Calculated properties

Within a mean-field microkinetic model on rev-vdW-DF2 (worse than guessing on published processes), the WBr5/O2 thermal ALD process for W on W(110) (doses: 10 Pa for 2 s then 100 Pa for 10 s, with 5 s purges) (remark: this model missed its lab check; saturation is unsure, as dense layers rebuild the surface; no growth of W, with solid W17O47 favoured; that may be false, as this functional puts deposition too far uphill) is found to have a net growth per cycle (GPC) of W at 100 °C of 0.00 atoms/nm², a net growth per cycle (GPC) of W at 200 °C of 0.00 atoms/nm², a net growth per cycle (GPC) of W at 300 °C of 0.00 atoms/nm² and a net growth per cycle (GPC) of W at 400 °C of 0.00 atoms/nm².